crystal	space group	system	theory	remark	result
Fe1 O6 Ru1 Sr2	C2/m	uniaxial [100] strain of +0.5%	DFT-r2SCAN	-	maximum local spin moment 3.994 μ_B; E(ε) − E(0) 0.217 meV per atom; uniaxial stress (tension positive) 1.182 GPa
Ag1 Cd2 In1 Se4	I-42m	-	PET-OMAD-S+D3(BJ) (machine-learned potential)	-	ΔE_f -0.38 eV/atom
Al2 Co1 Cu1 Ru1	P4mm	-	r²SCAN+rVV10	-	D(E) averaged from about 0.2 eV below to about 0.2 eV above E_F 0.652 states/eV per atom
Au1 Hf3	P4/mmm	-	DFT-HSE06	doubtful: it includes the strain energy of another functional's geometry	ΔE_f -0.28 eV/atom
Mg1 O6 Sc2 Si1	R-3	-	DFT-HSE06	-	bulk modulus 158 GPa
SbGa3Se4Te2	Cm	+0.8% uniaxial strain along [100]	DFT-PBEsol	-	CBM effective mass 0.46 m_0
Mn2 Sn2 U1	I4/mmm	-	PBEsol+SOC	not the ground state	maximum local spin moment 2.479 μ_B; max. abs. orbital moment on a single atom 2.801 μ_B
C2 N2 Te3	Pnma	-	HSE06+D3(BJ)	-	theoretical band gap 2.32 eV
Mg3Bi2S2Cl8	C2/m	-	r²SCAN+D4	-	ΔE_f -1.41 eV/atom
ordered HgS0.5Se0.25Te0.25	I-42m	-	Stillinger-Weber (force field)	without LO-TO splitting	top zone-centre optical mode 335 cm-1
Fe1 Mn3 Pt4	I4/mmm	-	DFT-r2SCAN	not the ground state	elastic stiffness coefficient c13 156.1 GPa; elastic stiffness coefficient c33 248.7 GPa; elastic stiffness coefficient c44 98.80 GPa; maximum local spin moment 4.197 μ_B; polycrystalline Poisson's ratio ν (Hill average) 0.318; aggregate compressional wave velocity V_P 4.515 km s⁻¹
Mo1 Re1 S6 Ti1	Cm	-	rev-vdW-DF2	-	D(E) averaged from about 0.2 eV below to about 0.2 eV above E_F 0.206 states/eV per atom
ordered Ga0.25Al0.75P	Amm2	-	DFT-HSE06	doubtful	CBM effective mass 0.35 m_0
MnNi2	C2/m	+2.25% uniaxial strain along [010], other dimensions held	DFT-PBEsol	-	magnetization M 0.00 μB/atom
Cu2MnHfS4	I-42m	-1% biaxial strain in the (010) plane	DFT-r2SCAN	-	volume per atom 20.0 Å³/atom
C6H4Br2O2S	Pc	biaxially strained by +2% in the (001) plane	rVV10	doubtful	harmonic average of the effective mass of holes over crystal directions 4.007 m_0